Calculated properties

MgRh2Ge2 [P-3m1]
functional: r²SCAN
rigidity modulus: 25 GPa
E-modulus: 71 GPa

BaPt5 [P6/mmm]
functional: r²SCAN
rigidity modulus: 67 GPa
E-modulus: 177 GPa

Cu3POSe3 [Cm]
functional: r²SCAN
rigidity modulus: 22 GPa
E-modulus: 59 GPa

ZnTa2O6 [Pbcn]
functional: r²SCAN
rigidity modulus: 71 GPa
E-modulus: 189 GPa

PbBe2(PO4)2 [P21/c]
functional: r²SCAN
rigidity modulus: 43 GPa
E-modulus: 109 GPa

HfGeSb6Te12 [P3m1]
functional: r²SCAN+rVV10
rigidity modulus: 18 GPa
E-modulus: 45 GPa

Sr2LaCuNi2Te2O12 [P21]
functional: r²SCAN+U
rigidity modulus: 56 GPa
E-modulus: 143 GPa

Ta4Ir5Ga [C2/m]
functional: LDA
rigidity modulus: 107 GPa
E-modulus: 288 GPa

Y3Zr7Pt7Au3Pb7Sn3 [R3m]
functional: r²SCAN+rVV10
rigidity modulus: 55 GPa
E-modulus: 143 GPa

Zr4NbC5 [I4/mmm]
functional: r²SCAN
rigidity modulus: 185 GPa
E-modulus: 444 GPa

Mg6ScZr5N12 [I-4m2]
functional: r²SCAN
rigidity modulus: 129 GPa
E-modulus: 317 GPa

orthorhombic Ru2Si3
functional: r²SCAN+rVV10
rigidity modulus: 130 GPa
E-modulus: 326 GPa

Hf8Te7 [I4mm]
functional: r²SCAN+D4
rigidity modulus: 23 GPa
E-modulus: 58 GPa

Zr4O5N2 [C2/m]
functional: PBEsol
rigidity modulus: 52 GPa
E-modulus: 139 GPa

K2Cr2AsS3 [R-3m]
functional: r²SCAN
rigidity modulus: 31 GPa
E-modulus: 78 GPa

Ti3W4C7 [P63/mmc]
functional: r²SCAN
rigidity modulus: 253 GPa
E-modulus: 609 GPa